Simulation summary

## Au2InGaTe4 (I-42m, No. 121)
OFR2 results
formation energy: -0.22 eV per atom

## YLuH4S4Cl2 (Pm, No. 6)
r²SCAN+rVV10 results
electron effective mass: 0.71 electron masses

## Hf2CO (P4/mmm, No. 123)
MACE-MPA-0 (machine-learned potential) results
shear modulus (Hill average): 127.9 GPa
Young's modulus (Hill average): 328.4 GPa
elastic constant C11: 435.5 GPa
elastic constant C12: 185.9 GPa
elastic constant C13: 127.7 GPa
elastic constant C33: 531.2 GPa

## Zr3TiS8 (R-3m, No. 166)
rVV10 results
formation energy: -1.61 eV per atom